Calculated properties

According to transition-state theory on r2SCAN+rVV10, the reaction O-[C2H6ClSi]* + HfCl4 → O-HfCl3* + [C2H6ClSi]Cl at a full inhibitor layer of dichlorodimethylsilane (bound by SiMe2Cl2 + H* → SiC2H6Cl* + HCl; 3.3 per nm²), less one molecule per cell, on amorphous HfO$_2$ with 6.7 OH/nm² (1.19 nm² slab cell, gas phase at 10 Pa) (remark: not checked against measurements; an unconfirmed saddle; one patch of a glass that a learned potential made; other bonds change too; with estimated vibrations) has a lg(r$_{net}$ / s⁻¹) per site, competing pathways excluded, T = 150 °C of -10.5, a lg(r$_{net}$ / s⁻¹) per site, competing pathways excluded, T = 250 °C of -8.2 and a lg(r$_{net}$ / s⁻¹) per site, competing pathways excluded, T = 350 °C of -7.0.